Computed values

crystal, symmetry, theory, calculated band-gap energy [eV]
MgZnSn2Sb4, I-4, DFT-HSE06, 0.68